{"formula": "CaPbTe2", "sg": "#166", "xc": "PBEsol", "remark": "without LO-TO splitting", "highest Γ-point phonon frequency [cm⁻¹]": 176}
{"formula": "GaVC2", "sg": "#160", "xc": "PBEsol", "remark": "without LO-TO splitting", "highest Γ-point phonon frequency [cm⁻¹]": 802}
{"formula": "InGa2Sb3", "sg": "#119", "xc": "PBEsol", "remark": "without LO-TO splitting", "highest Γ-point phonon frequency [cm⁻¹]": 208}
{"formula": "Ti2N2O", "sg": "Cc", "xc": "MACE-MPA-0 (machine-learned potential)", "remark": "without LO-TO splitting", "highest Γ-point phonon frequency [cm⁻¹]": 743}